First-principles data

Calculations on SiH3 adlayer on the Mo(321) surface (1.11 nm² cell) with r2SCAN+rVV10//rev-vdW-DF2 yield a mean reaction energy per adsorbate for forming the adlayer from SiH4(g) and H2(g), at 0.9 nm⁻² of -2.74 eV, a mean reaction energy per adsorbate for forming the adlayer from SiH4(g) and H2(g), at 2.7 nm⁻² of -2.78 eV, a mean reaction energy per adsorbate for forming the adlayer from SiH4(g) and H2(g), at 7.2 nm⁻² of -2.18 eV, a mean reaction energy per adsorbate for forming the adlayer from SiH4(g) and H2(g), at 8.1 nm⁻² of -1.97 eV and a mean reaction energy per adsorbate for forming the adlayer from SiH4(g) and H2(g), at 10.8 nm⁻² of -1.29 eV.

Calculations on the gas-phase reaction Hf(CH3O)(MeCp)2(CH3) + B(OH)(OSiH3)2 → Hf(OB(OSiH3)2)(CH3O)(MeCp)(CH3) + MeCpH (second reactant: a molecular model of boron's hydroxyl; surface modeled: silica; MeCpH: 1-methylcyclopentadiene) with transition-state theory with Eckart tunneling on r2SCAN-D4//ωB97X-D3(BJ) (remark: not checked against measurements; part of the path wasn't followed, so the barrier may be higher) yield a base-10 logarithm of the limiting high-pressure rate constant k∞ in cm³ molecule⁻¹ s⁻¹ at 100 °C of -23.2, a base-10 logarithm of the limiting high-pressure rate constant k∞ in cm³ molecule⁻¹ s⁻¹ at 200 °C of -22.0, a base-10 logarithm of the limiting high-pressure rate constant k∞ in cm³ molecule⁻¹ s⁻¹ at 300 °C of -21.1 and a base-10 logarithm of the limiting high-pressure rate constant k∞ in cm³ molecule⁻¹ s⁻¹ at 400 °C of -20.4.

With scalar-relativistic CCSD(T), we obtain for a pair of neutral Mg and Hf atoms in vacuum (lowest electronic state found, head-on collision, by centre-of-mass energy) (remark: not checked against measurements; lacks spin-orbit coupling, which matters here) a minimum interatomic separation R_min in a collision at 3 eV of 2.064 angstrom, a minimum interatomic separation R_min in a collision at 10 eV of 1.651 angstrom, a minimum interatomic separation R_min in a collision at 30 eV of 1.329 angstrom and a minimum interatomic separation R_min in a collision at 100 eV of 1.017 angstrom.

Calculations on CHCO* → CHC* + O* on Ni(111) with optB88-vdW//rev-vdW-DF2 (remark: the same calculation in rev-vdW-DF2 missed its lab check) yield an ETS − EIS, with the adsorbed reactant as initial state of 1.70 eV.

With HSE06+rVV10 on r2SCAN+rVV10 geometries, we obtain for single Mn atom on freestanding 1T-HfS2 monolayer with one S vacancy in the top S layer (where it lands from above, in a periodic sheet of 47 atoms) (remark: the spin state depends on the k-mesh) a HOMO level, with the atom-side vacuum level as zero of -4.96 eV and a LUMO energy referenced to vacuum at the atom-bearing face of -4.57 eV.

Calculations on a freestanding anatase (I41/amd) TiO2 (001) slab with 6 cation layers (2×2 cell, with 3 H2O taken up on each face per 57 Å² cell) with r2SCAN+rVV10 (remark: not checked against measurements) yield a mean surface M–(μ_2-OH) distance of 2.08 angstrom, an average net charge from Bader analysis of surface OH attached to 2 metal centers of -0.64 e, an average bond length d_avg between surface H2O and its 1 coordinating cation of 2.15 angstrom and an average net charge from Bader analysis of surface H2O coordinated to 1 metal center of 0.05 e.

With DFT (r2SCAN), we obtain for Bi at the Σ9 (221)[1-10] symmetric tilt grain boundary in fcc Cu (substituting for Cu 0.5 Å from the boundary plane, one solute atom per 0.77 nm²) (remark: this method missed its lab check) an energy of the segregated solute minus that of the solute on a substitutional site in bulk Cu of -0.47 eV.

With r2SCAN+rVV10, we obtain for OH adsorbed on hydroxylated wurtzite ZnO(0001), with 5.6 bridging OH per nm² (coverage 0.92 per nm², intact) (remark: the program warned about an electronic state; a self-trapped state could be lower; the gap nearly closes, so it's sensitive to the cell and method; the slab has an unscreened polarization field; a bond of the surface opens) an ω_max of the adsorbate (harmonic) of 3829 cm^-1.